Calculated properties

HSE06 on r2SCAN geometries predicts that an H atom (neighbours In at 1.80 Å (which has 4 O), In at 2.04 Å (3 O); nearest O at 2.82 and 2.86 Å) at an O vacancy holding one H (charge 0; as H on metal; the missing O was bonded to 4 In; nearest metals In at 2.2 Å, In at 2.3 Å, In at 2.6 Å, In at 2.7 Å and Ga at 3.6 Å) in low-density non-crystalline InGaZnO4 (mass density 5.53 g/cm³) (remark: not checked against measurements; a learned potential made the glass; this form is never the stable one in HSE06) has an isotropic hyperfine constant A_iso of ¹H of 19.3 MHz, a smallest-magnitude principal value of the ¹H hyperfine tensor of 14.6 MHz, a middle eigenvalue of the ¹H hyperfine matrix (ordered by magnitude) of 15.9 MHz and a ¹H A-tensor principal value (largest by absolute value) of 27.3 MHz.
r2SCAN+rVV10 predicts that HfO2/Si(001) interface with a nearby oxygen vacancy (2.7 Å into the amorphous HfO2 from interface 1, the upper (001) face of Si against HfO2, total charge 0, reaction: the O vacancy + H2 → 2 H on its cations) (remark: one path at one site in one model; the start was held apart, and is no minimum; the H2 is bound to the site; not checked against measurements) has a reaction energy (negative = exothermic) of -2.07 eV.
(RPA+rSE)@PBEsol//r2SCAN+rVV10 gives the reaction OH(surface) + HF(g) → F(surface) + H2O(g) on hydroxylated tetragonal SrTiO3(001) (SrO termination, reconstructed) with Sr-Sr bridging OH and lattice OH, after replacing 3.3 OH per nm² with F (1.21 nm² cell) (remark: not checked against measurements; rSE may overbind here) a ΔE_r averaged over coverage from 0 to this value of -0.80 eV.
r2SCAN+rVV10 gives Ge(100)-(2×1) surface with every dimer terminated by one H per atom, loaded with 0.8 HF/nm² (1.28 nm² cell) (remark: a rebuilt layer, which a real surface needn't reach; from a provisional projection) a bond-averaged H-Ge ICOHP for added H atoms with Ge coordination number 1 of -5.94 eV and an ICOBI-derived mean bond order of H–Ge bonds formed by added H having 1 Ge in the first coordination shell of 0.94.
optB88-vdW//rev-vdW-DF2 predicts that the reaction Rh(MeCp)(chd)* → Rh(cyclo[C(CH2)CHCHCHCH])(chd)* + H* on Rh(111) precovered with 5.7 NH per nm² (1.57 nm² cell, chd: 1,3-cyclohexadiene) (remark: the same calculation in rev-vdW-DF2 missed its lab check on clean surfaces' barriers; the barrier may be far too high, as the path may not begin at the reactant's lowest pose; any barrier to entering the layer is left out) has a transition-state energy referenced to the vapor-phase reactant of 0.27 eV.
hybrid DFT (HSE06) gives an interstitial Ta atom in zinc-blende gallium monoarsenide (charge +2, spin 3/2, about Td symmetry, nucleus: As with 4 Ga at 2.45 to 2.46 Å, 6.34 Å from the atom with the most spin, mean of 24 alike) (remark: the isotropic part lacks core polarization; in a test radical the isotropic part was over 25% off the all-electron value) a principal HFCC A(⁷⁵As), smallest in magnitude of 1.48 MHz, an intermediate-magnitude principal value of the ⁷⁵As hyperfine tensor of 1.59 MHz and a largest-magnitude principal value of the ⁷⁵As hyperfine tensor of 2.59 MHz.
PBE0-D3(BJ)/SMD//B3LYP-D4 with no outer waters predicts that the reaction of [Cu(H2O)6]²⁺ with C6H12NO4⁻ in water to give [Cu(C6H12NO4)(H2O)2]⁺ and 4 H2O (ligand, in any protonation state: bicinate) (remark: the same calculation in ωB97M-V/SMD missed its lab check; the method's mean absolute error on like measurements is 10.0 log units) has a log K for binding at 25 °C of 22.8.
HSE06 on r2SCAN geometries gives an In atom (bonded to 5 O and 1 H; to 6 O without the defect; 1.88 Å from the defect) at an O vacancy with two H 3.6 and 3.9 Å away (charge +2; as one H on metal and a hydroxyl; the missing O was bonded to 1 In and 3 Zn; the metals nearest to the vacant site are Zn at 1.7 Å, Zn at 2.2 Å, Zn at 2.2 Å, In at 2.5 Å and Zn at 3.0 Å) in amorphous In-Ga-Zn-O (In:Ga:Zn = 2:1:3) (remark: such values missed their lab check, which had only other elements; a learned potential made the glass) a C_Q (e²qQ/h) of ¹¹⁵In of -80 MHz.
harmonic transition-state theory on rev-vdW-DF2 predicts that the surface reaction SiHI2_ad → SiI2_ad + H_ad on Si-terminated Mo3Si(110) in the presence of 5.9 coadsorbed O per nm² (1.35 nm² cell) (remark: this method missed its lab check on clean surfaces' barriers; the layer rearranges into a higher form than its reference, and a lower one may exist) has a log10 k_f(200 °C) in s⁻¹ of 2.7, a log10 k_f(300 °C) in s⁻¹ of 4.5 and a log10 k_f(400 °C) in s⁻¹ of 5.8.
ωB97M-V//ωB97X-D3(BJ) predicts that the gas-phase ligand-exchange reaction TiF4 + TiCl4 → TiClF3 + TiCl3F (remark: not checked against measurements) has a molar reaction enthalpy Δ_rH at T = 298 K of 2.2 kJ mol⁻¹, a ΔG_r at 1 bar and 100 °C of -6.7 kJ mol⁻¹, a ΔG_r at 1 bar and 200 °C of -9.2 kJ mol⁻¹, a ΔG_r at 1 bar and 300 °C of -11.7 kJ mol⁻¹ and a ΔG_r at 1 bar and 400 °C of -14.3 kJ mol⁻¹.
r2SCAN ΔSCF predicts that a Ga atom (with a share of the trapped electrons; neighbours O at 1.86, 1.90 and 1.91 Å; nearest metal In at 2.61 Å; 1.95 Å from the defect) at an O vacancy with one H 4.2 Å away (charge -1; as H on metal; the missing O was bonded to 2 In and 2 Ga; the metals nearest to the vacant site are In at 1.6 Å, Zn at 1.8 Å, Ga at 1.9 Å, Ga at 3.1 Å and Ga at 3.6 Å) in amorphous In-Ga-Zn-O (In:Ga:Zn = 2:3:1) (remark: not checked against measurements; a learned potential made the glass; it may ionize in a larger cell; metals trap two of the electrons, and in HSE06 such forms are almost never as stable as charge +1; without the cell's charged background, about 0.2 eV higher per unit of positive charge) has a core-electron binding energy shift ΔCEBE of Ga 2p from the Ga mean in the defect-free film of -0.70 eV.
rev-vdW-DF2 predicts that atomic I on tetragonal-phase MoSi2(112), Si termination, precovered by 4.0 N(CH3)2 groups per nm² (1.24 nm² cell) has a net Bader charge of the adsorbate of -0.45 e, a ΔΦ_ads of 0.31 eV and a highest harmonic wavenumber of the adsorbate of 108 cm⁻¹.